* Ti3Al5 (space group Pmmm, orthorhombic): r²SCAN volume 15.8 Å³/atom
* YFe2Si2 (space group I4/mmm, tetragonal), (001) slab, no spin: GGA-PBEsol work function φ 2.33 eV